DFT results

When Sn(NH2)2F2 (C2/m) is calculated with HSE06, the high-frequency dielectric constant is 2.68, the refractive index is 1.64, the refractive index anisotropy (Δn) is 0.169, the normal-incidence reflectivity from ε∞ is 0.058 and the αe is 7.10 Å³ per formula unit.
We ran HSE06 on MgAlO(PO₄) (P2₁/c) and found that its high-frequency dielectric constant is 2.35, its refractive index is 1.53, its refractive index anisotropy (Δn) is 0.024, its normal-incidence reflectivity from ε∞ is 0.044 and its αe is 7.36 Å³ per formula unit.
We ran r2SCAN and HSE06 on Er₂Cu₂O₅ (Pna2₁) and found that its high-frequency dielectric constant is 4.00, its ionic dielectric constant ε_ion is 8.06, its refractive index is 2.00, its refractive index anisotropy (Δn) is 0.108, its normal-incidence reflectivity from ε∞ is 0.111 and its αe is 13.6 Å³ per formula unit.
We ran HSE06 on MnSc2S4 (C2/m) and found that its high-frequency dielectric constant is 6.58, its refractive index is 2.57, its refractive index anisotropy (Δn) is 0.147, its normal-incidence reflectivity from ε∞ is 0.193 and its αe is 22.0 Å³ per formula unit.
When orthorhombic perovskite SrTcO₃ (Pnma) is calculated with HSE06, the high-frequency dielectric constant is 6.10, the refractive index is 2.47, the refractive index anisotropy (Δn) is 0.009, the normal-incidence reflectivity from ε∞ is 0.180 and the αe is 9.30 Å³ per formula unit.
When Sr3(BO3)2 (R-3c) is calculated with r²SCAN, the high-frequency dielectric constant is 2.94, the ionic dielectric constant ε_ion is 6.58, the refractive index is 1.71, the refractive index anisotropy (Δn) is 0.117, the normal-incidence reflectivity from ε∞ is 0.069 and the αe is 13.9 Å³ per formula unit.
We ran HSE06 on MgCoAs₂O₇ (P2₁/c) and found that its high-frequency dielectric constant is 3.09, its refractive index is 1.76, its refractive index anisotropy (Δn) is 0.033, its normal-incidence reflectivity from ε∞ is 0.075 and its αe is 13.1 Å³ per formula unit.
When Na₂W₄O₁₃ (C2/m) is calculated with HSE06, the high-frequency dielectric constant is 4.07, the refractive index is 2.02, the refractive index anisotropy (Δn) is 0.473, the normal-incidence reflectivity from ε∞ is 0.114 and the αe is 31.5 Å³ per formula unit.
We ran HSE06 on PdCrGeO₆ (P4₂nm) and found that its high-frequency dielectric constant is 7.57, its refractive index is 2.75, its refractive index anisotropy (Δn) is 0.138, its normal-incidence reflectivity from ε∞ is 0.218 and its αe is 14.4 Å³ per formula unit.
We ran r²SCAN on In₆S₇ (P2₁/m) and found that its high-frequency dielectric constant is 8.76, its refractive index is 2.96, its refractive index anisotropy (Δn) is 0.087, its normal-incidence reflectivity from ε∞ is 0.245, its αe is 52.4 Å³ per formula unit and its largest ωLO among the polar modes is 317 1/cm.
When BaNi2(PO4)2 (R-3) is calculated with PBEsol+U, the high-frequency dielectric constant is 3.41, the ionic dielectric constant ε_ion is 6.57, the refractive index is 1.85, the refractive index anisotropy (Δn) is 0.041, the normal-incidence reflectivity from ε∞ is 0.088 and the αe is 16.4 Å³ per formula unit.
When Mg₂CdTe₃ (Cc) is calculated with HSE06, the high-frequency dielectric constant is 5.54, the refractive index is 2.35, the refractive index anisotropy (Δn) is 0.005, the normal-incidence reflectivity from ε∞ is 0.163 and the αe is 29.1 Å³ per formula unit.
When CeHf₃O₈ (P1) is calculated with HSE06, the high-frequency dielectric constant is 4.77, the refractive index is 2.18, the refractive index anisotropy (Δn) is 0.046, the normal-incidence reflectivity from ε∞ is 0.138 and the αe is 18.8 Å³ per formula unit.
When Ca₂LaTaO₆ (Pc) is calculated with r²SCAN, the high-frequency dielectric constant is 4.11, the ionic dielectric constant ε_ion is 24.2, the refractive index is 2.03, the refractive index anisotropy (Δn) is 0.041, the normal-incidence reflectivity from ε∞ is 0.115 and the αe is 16.6 Å³ per formula unit.
We ran HSE06 on Cs₂NaMnF₆ (I4/mmm) and found that its high-frequency dielectric constant is 2.30, its refractive index is 1.52, its refractive index anisotropy (Δn) is 0.034, its normal-incidence reflectivity from ε∞ is 0.042 and its αe is 12.0 Å³ per formula unit.
When Sr₆CaZr(BO₃)₆ (R3̄) is calculated with HSE06, the high-frequency dielectric constant is 2.95, the refractive index is 1.72, the refractive index anisotropy (Δn) is 0.025, the normal-incidence reflectivity from ε∞ is 0.070 and the αe is 38.4 Å³ per formula unit.
When tetragonal CsPb₂Cl₅ (I4/mcm) is calculated with r2SCAN and r2SCAN+rVV10, the high-frequency dielectric constant is 3.78, the ionic dielectric constant ε_ion is 20.9, the refractive index is 1.94, the refractive index anisotropy (Δn) is 0.231, the normal-incidence reflectivity from ε∞ is 0.103 and the αe is 27.2 Å³ per formula unit.
When AgSnSbS4 (Imma) is calculated with HSE06, the high-frequency dielectric constant is 8.52, the refractive index is 2.92, the refractive index anisotropy (Δn) is 0.160, the normal-incidence reflectivity from ε∞ is 0.240 and the αe is 28.6 Å³ per formula unit.
We ran HSE06 on Mg₃Cr₂Si₃O₁₂ (Ia3̄d) and found that its high-frequency dielectric constant is 3.32, its refractive index is 1.82, its refractive index anisotropy (Δn) is 0.000, its normal-incidence reflectivity from ε∞ is 0.085 and its αe is 20.4 Å³ per formula unit.
We ran HSE06 on Ca₂ZrF₈ (I4̄2m) and found that its high-frequency dielectric constant is 2.19, its refractive index is 1.48, its refractive index anisotropy (Δn) is 0.010, its normal-incidence reflectivity from ε∞ is 0.037 and its αe is 10.3 Å³ per formula unit.
We ran HSE06 on kappa-AlF₃ and found that its high-frequency dielectric constant is 1.81, its refractive index is 1.35, its refractive index anisotropy (Δn) is 0.002, its normal-incidence reflectivity from ε∞ is 0.022 and its αe is 2.42 Å³ per formula unit. Measurements on AlF3 (triclinic) find a refractive index of 1.38 (at 589 nm).
When SrBi2Nb2O9 (Cmc21) is calculated with r²SCAN, the high-frequency dielectric constant is 5.43, the ionic dielectric constant ε_ion is 90.2, the refractive index is 2.33, the refractive index anisotropy (Δn) is 0.026, the normal-incidence reflectivity from ε∞ is 0.160 and the αe is 27.7 Å³ per formula unit.
We ran r²SCAN on Ho₂Ge₂O₇ pyrogermanate and found that its high-frequency dielectric constant is 3.50, its ionic dielectric constant ε_ion is 7.17, its refractive index is 1.87, its refractive index anisotropy (Δn) is 0.012, its normal-incidence reflectivity from ε∞ is 0.092 and its αe is 15.4 Å³ per formula unit.
When botallackite (Cu₂(OH)₃Cl) is calculated with r2SCAN+rVV10 and HSE06, the high-frequency dielectric constant is 3.22, the ionic dielectric constant ε_ion is 3.72, the refractive index is 1.79, the refractive index anisotropy (Δn) is 0.055, the normal-incidence reflectivity from ε∞ is 0.081 and the αe is 9.76 Å³ per formula unit. When it is measured, the refractive index is 1.775 (botallackite, at 589 nm, least principal value). When Cu2(OH)3Cl (atacamite, Pnma) is measured, the size of the birefringence is 0.047 (single crystal, at 589 nm).